DFT results

When InYbAl$_{2}$O$_{6}$ in P$\bar{3}$m1 (pressure: 10 GPa) is calculated with GGA-PBEsol (remark: 4f levels left out), the calculated energy band gap is 3.0 eV. When SbTaF$_{8}$ in Cmmm is calculated with PBE+D3(BJ), the atomic volume is 15 Å³/atom. We ran PET-OMAD-S+D3(BJ) (machine-learned potential) on ZrPtS$_{4}$ in C2/m and found that its lowest ω$_{opt}$(Γ) (< 0 if imaginary) is -98.29 cm⁻¹. When TlInClBr in P4mm ([001] axis strained uniaxially by -1%) is calculated with DFT-LDA, the E$_{strained}$ − E$_{unstrained}$ is 0.313 meV atom⁻¹ and the uniaxial stress σ (positive in tension) is -0.316 GPa. When Ba$_{3}$ZrTi$_{2}$O$_{9}$ in Pmm2 ([001] axis strained uniaxially by +2%) is calculated with rigid-ion Morse (force field) (remark: doubtful), the E$_{strained}$ − E$_{unstrained}$ is 3.473 meV atom⁻¹ and the uniaxial stress σ (positive in tension) is 4.019 GPa. We ran MACE-MPA-0+D3(BJ) (machine-learned potential) on ScLu2AlO6 in P-6m2 and found that its lowest ω$_{opt}$(Γ) (< 0 if imaginary) is 73.63 cm⁻¹. We ran GGA-PBE on Ti$_{8}$V$_{2}$CuSn$_{6}$ in P$\bar{3}$1m and found that its atomic volume is 18 Å³/atom. When Rh$_{3}$Se$_{8}$ in R$\bar{3}$ is calculated with MACE-MPA-0 (machine-learned potential), the formation energy per atom is -0.4 eV/atom. When CuAu-I ordered InGaAs2 in P-4m2 is calculated with GGA-PBE, the atomic volume is 27 Å³/atom. When ordered LaTa$_{0.5}$Nb$_{0.5}$O$_{4}$ in P2 is calculated with GGA-PBEsol, the minimum distance from Nb to its nearest neighbors is 1.855 angstrom and the longest center-to-vertex distance in the Nb coordination polyhedron is 2.229 angstrom. When RhRuAl$_{2}$ in P4/mmm is calculated with PET-OMat-S (machine-learned potential), the C$_{44}$ is 114.7 GPa, the Poisson's ratio from the Hill-averaged bulk and shear moduli is 0.261, the longitudinal sound speed in the polycrystalline material is 6.567 km/s, the v$_{t}$ (polycrystal) is 3.735 km/s and the Debye characteristic temperature from elastic data is 519.3 K. We ran LAK on a two-dimensional (2D) nanosheet of AgInI$_{2}$ (uniaxial ε = +1.6% along the shortest lattice translation) and found that its E$_{vac}$ − E$_{VBM}$ is 5.7 eV. When TiMo in Cmmm is calculated with GGA-PBEsol, the atomic volume is 15 Å³/atom. When a two-dimensional (2D) nanosheet of SnMgO$_{2}$ (uniaxial ε = +3% along the shortest lattice translation) is calculated with HSEsol, the calculated energy band gap is 3.2 eV. When Ga3AlAs4 in Pc is calculated with GGA-PBEsol, the energy relative to the Pmm2 ordering is 0.018 meV atom⁻¹. We ran r²SCAN on LaLuSc$_{2}$O$_{6}$ in P4/mmm and found that its density is 6.405 g/cm3, its avg. NN distance r$_{NN}$ is 2.163 angstrom, its lattice parameter a is 4.018 angstrom, its lattice constant c is 8.028 angstrom and its mean Lu-site bond distance (CN = 12) is 2.809 angstrom.